Computed values

Compound	Symmetry	Case	Functional	Remark	Result
NbW3Se6Te2	P-6m2	-	rev-vdW-DF2	-	mean atomic volume 21.9 Å3/atom
AuInSe2	R-3m	-	SevenNet-l3i5 (machine-learned potential)	-	formation enthalpy -0.17 eV/atom
Au2ZnGa3	Pn-3m	-	r²SCAN	-	mean atomic volume 18.5 Å3/atom
Hf3Ti5C4S2O2	Pm	-	r²SCAN	doubtful: it includes the strain energy of another functional's geometry	formation enthalpy -1.65 eV/atom
Cd4HgSe2Te3	R3m	-	GAM	-	mean atomic volume 35.9 Å3/atom
Fe3GaCd2	P4/mmm	-	PBEsol	-	magnetic moment 1.14 μB per atom
tetragonal TiIr	-	+3.6% shear strain between [001] and [100]	MACE-MPA-0 (machine-learned potential)	-	ΔE vs. the undeformed cell 3.718 meV/atom; shear stress component 2.239 GPa
Ho2CN2O2	P-3m1	at 10 GPa	TASK	-	highest spin moment of any atom 3.863 Bohr magnetons
Sr2Co3Ag4	Fmmm	-	r²SCAN	not the ground state	calculated electronic band gap 0.00 eV
Ga4N2PAs	P3m1	-	revTPSS	-	electronic density of states near the Fermi level (within about 0.2 eV) 0.080 states/eV per atom
ThBi	P63/mmc	-	r2SCAN+SOC	-	bulk elastic modulus 68 GPa
Ti3TaCo4Al4	Pmm2	-	PBEsol	-	mean atomic volume 13.5 Å3/atom
SrCF	C2/m	-3% biaxial strain in the (001) plane	HSE06	-	CBM effective mass 0.84 mₑ
C10H8Cl2CuI2N2	P-1	-	rVV10	-	magnetic moment 0.04 μB per atom
TiHfN2	R-3m	at 2 GPa	TM	-	mean atomic volume 10.5 Å3/atom
C6Br6	P21/c	on the lattice of C6Cl6	rVV10	-	calculated smallest valence-to-conduction band gap at the same k-point 2.351 eV
Zr3MnAl3Si2	P-62m	-	LDA (VWN)	-	electronic density of states near the Fermi level (within about 0.2 eV) 0.490 states/eV per atom
SrCa2TeN4	Pmn21	-	mBJ	-	threshold energy for strong absorption (10 per micrometer) 4.513 eV; optical reflectance for 589 nm light 12.13 %; refractive index at a wavelength of 589 nm 2.069; extinction coefficient k at 589 nm 0.000; refractive index at a wavelength of 193 nm 2.548; extinction coefficient k at 193 nm 1.324
YbSbO4	I41/amd	-	PBEsol	4f levels left out	directionally averaged hole effective mass (harmonic mean) 1.683 mₑ; VRH shear modulus G 48.36 GPa; VRH-averaged elastic modulus E 130.4 GPa; elastic stiffness coefficient c11 236.3 GPa; elastic stiffness coefficient c12 63.75 GPa
Mg2Cd3SeTe4	Cm	-	PET-MAD-S 1.6 (machine-learned potential)	-	formation enthalpy -0.83 eV/atom
YAuSi	P63/mmc	on the lattice of YCuSi	OFR2	-	electronic density of states near the Fermi level (within about 0.2 eV) 0.402 states/eV per atom
ilmenite-type zinc metagermanate	-	+2.25% shear strain between [0001] and [1-100]	HSE06	-	mean nearest-neighbor separation 1.893 Å; minimum distance from O to its nearest neighbors 1.865 Å; longest center-to-vertex distance in the O coordination polyhedron 2.013 Å
TiBi2Sb	Cmc21	on the lattice of HfBi2Sb	r²SCAN	-	bulk elastic modulus 49 GPa
beta-lithium orthotantalate	-	+2% uniaxial strain along [001]	r²SCAN	doubtful	directionally averaged hole effective mass (harmonic mean) 2.087 mₑ